Calculated properties

Compound & Space group & experimental value & Functional & Result \\
\hline
HoGa3 & R-3m & - & DFT (r2SCAN) & modulus of rigidity (G) 47 GPa; tensile modulus 118 GPa \\
Ta2NbAu & P42/mmc & - & DFT (r2SCAN) & formation enthalpy -0.09 eV/atom \\
intermetallic LaRh2In2 & P4/nmm & - & DFT (r2SCAN) & volume 22.1 Å³ per atom \\
copper vanadium fluoride (CuVF6) & P-1 & - & hybrid DFT (HSE06) & E_g (HSE06) 3.43 eV \\
mercury cadmium selenide (Hg3CdSe4) & I-42m & - & hybrid DFT (HSE06) & calculated band gap 0.23 eV \\
karelianite (V2O3) & - & density = 4.84 g/cm³, cohesive energy = 6.21 eV per atom (heats of formation) & DFT (r2SCAN) & density ρ 5.02 g/cm^3; crystal binding energy relative to isolated atoms 6.22 eV/atom; D(E_F) 0.369 per eV per atom \\
TiO(OH)2·H2O & Cm & - & r2SCAN+rVV10 & volume 9.7 Å³ per atom \\
calcium nickel oxide (Ca5Ni2O8) & Immm & - & r2SCAN+U & highest magnetic moment on any atom 1.72 μB; saturation magnetic polarisation J_s 0.00 T; energy gain of the FM state over the most stable alternative spin configuration -1 meV per magnetic atom \\